Calculated properties

| Compound | Space group | Case | Theory | me* [mₑ] |
|---|---|---|---|---|
| Cd₅S₃Se₂ | #8 | biaxially strained by +3% in the (001) plane | DFT (PBE) | 0.08 |